Calculated properties

Q: What does LDA give for PbZnTe2 (I4/mcm)?
A: The volume is 26.5 Å³ per atom.

Q: What does PBE give for γ-pentatantalum trisilicide (ε_biax = +1% in the (0001) plane)?
A: The strain normal to the (0001) plane is -0.549 %.

Q: What does PBEsol give for orthorhombic Cd2HgCl6 (No. 71)?
A: The volume is 23.3 Å³ per atom.

Task: estimate the PBE result for an isolated sheet of TiSnS4 (under an in-plane biaxial strain of +1.5%) (remark: without LO-TO splitting).
Answer: highest zone-center phonon 341 cm⁻¹

Q: What does SevenNet-l3i5 (machine-learned potential) give for trigonal CdMn2Te3 (No. 164)?
A: The volume is 25.3 Å³ per atom.

Task: estimate the PBEsol0 result for PbTiO3 (R3m) (+1% uniaxial strain along [0001]).
Answer: theoretical smallest direct gap 4.185 eV

Q: What does MACE-MPA-0 (machine-learned potential) give for Co3PtGeSi3 (Pm)?
A: The shear modulus (Hill average) is 84.43 GPa, the Young's modulus (Hill average) is 218.8 GPa, the Poisson's ratio (Hill average) is 0.296, the longitudinal speed of sound in a polycrystal is 5.863 km/s, the transverse speed of sound in a polycrystal is 3.157 km/s and the elastic Debye temperature is 446.8 K.

Task: estimate the SevenNet-0 (machine-learned potential) result for orthorhombic Al2SeS (No. 31) (remark: without LO-TO splitting).
Answer: highest zone-center phonon 411 cm⁻¹

Q: What does PET-MAD-S 1.6 (machine-learned potential) give for monoclinic Zr4S5TeSe2 (No. 8) (remark: without LO-TO splitting)?
A: The highest zone-center phonon is 317 cm⁻¹.

Task: estimate the PBE result for rhombohedral YGaO3 (No. 167).
Answer: lowest optical phonon at the zone centre (negative if imaginary) -127.5 cm⁻¹, mean electronic relative permittivity 4.636, long-wavelength refractive index (mean over directions) 2.153 and birefringence (extraordinary less ordinary index) -0.081

Q: What does PBE give for an isolated sheet of BiSbS3?
A: The mean distance to the nearest neighbour is 2.649 Å, the height between the outermost atoms is 6.569 Å, the lattice constant a is 3.973 Å, the lattice constant b is 7.071 Å and the mean distance from the S site to its first shell of neighbours is 2.853 Å.

Task: estimate the PBE result for NbMoSSe3 (P3m1) (remark: doubtful: it includes the strain energy of another functional's geometry).
Answer: formation energy -0.80 eV per atom